With PBE, we obtain for InNbO₂ (No. 166) a density of states N(E) averaged over approximately E_F ± 0.2 eV of 0.593 states/eV per atom and an average Fermi velocity of 4.548 10⁵ m/s. With r2SCAN, we obtain for ZnCdC₂O₆ (No. 148) a unit cell dimension a of 4.804 Å, a lattice constant c of 15.63 Å, a density of 4.749 g/cm3 and a mean nearest-neighbour distance of 1.474 Å. With SCAN, we obtain for Zn₂SSe (No. 8) a computed direct band gap of 2.141 eV. With PET-MAD-S 1.6 (machine-learned potential), we obtain for TiMoSi₂ (No. 47) a formation energy from the elements of -0.3 eV per atom.